Task: estimate the optB88-vdW//rev-vdW-DF2 result for the reaction Cu(P(CH3)3)(acac)* → Cu(CH3C(O)CHC(CH2)O)(P(CH3)3)* + H* on Al-terminated θ-CuAl2(001) precovered with 5.5 C2H5 per nm² (1.83 nm² cell, acac: acetylacetonate) (remark: the same calculation in rev-vdW-DF2 missed its lab check on clean surfaces' barriers; the surface itself rearranges; the layer rearranges into a higher form than its reference, and a lower one may exist; it binds differently on the clean surface).
Answer: ΔΔE_TS (covered − clean, each vs. gas phase) 2.70 eV

Q: What does RPBE//rev-vdW-DF2 give for the elementary step Si2H6(ads) + Cl(ads) → SiH3SiH2(ads) + HCl(ads) on CoSi(100) (Co/Si termination) precovered with 8.5 Cl atoms/nm² (1.17 nm² cell) (remark: the surface itself rearranges; the layer rearranges into a higher form than its reference, and a lower one may exist; it binds differently on the clean surface)?
A: The ΔΔE_TS (covered − clean, each vs. gas phase) is 5.07 eV.

Task: estimate the r2SCAN+rVV10//rev-vdW-DF2 result for the reaction Pt(CH3)2(CO)2* → Pt(CH3)(CO)2* + CH3* on Si-terminated PtSi(011) (axes b < a < c) precovered with 5.7 Cl per nm² (1.58 nm² cell) (remark: the same calculation in rev-vdW-DF2 missed its lab check on clean surfaces' barriers; it binds differently on the clean surface).
Answer: ΔΔE_TS (covered − clean, each vs. gas phase) 2.78 eV

Q: What does RPBE//rev-vdW-DF2 give for the reaction HI* → H* + I* on Ru(0001) precovered with 2.0 CH2CHCHCH2 per nm² (1.02 nm² cell) (remark: the clean surface's value is doubtful)?
A: The ΔΔE_TS (covered − clean, each vs. gas phase) is 0.51 eV.